Calculated properties

Compound  Space group  Functional  Formation enthalpy [eV atom⁻¹]
Zn2SiS2  Imm2  r2SCAN  -0.66
Cs4AgNi2AuO8  Cm  r²SCAN+U  -1.07